Calculations on a (101̄) slab of monoclinic MnFeSi₂ (space group P2₁) with r²SCAN yield a surface energy σ of 1.93 J/m2.

With r²SCAN, we obtain for the (221) surface of cubic perovskite SrTaO3 (space group Pm-3m) a surface energy σ of 1.26 J/m2.